First-principles data

Compound  System  Functional  Remark  Result
Rh(acac)3* → Rh(acac)2* + acac* on H-precovered Rh(111) (5.1 H/nm²)  1.57 nm² cell, acac: acetylacetonate  r2SCAN+rVV10//rev-vdW-DF2  the same calculation in rev-vdW-DF2 missed its lab check on clean surfaces' barriers; the energy of spin polarization is rev-vdW-DF2's; any barrier to entering the layer is left out; DFT didn't follow the whole path; the slab's lower magnetic state isn't used  energy of the activated complex relative to the reactant in the gas phase -2.02 eV
SiCl4 on Si(100)-(2×1) with each dimer atom capped by a single F  molecular adsorption, coverage 0.85 nm⁻²  CCSD(T)-corrected RPA+rSE//r2SCAN+rVV10  not checked against measurements  energy of adsorption, negative when adsorption is favorable -0.27 eV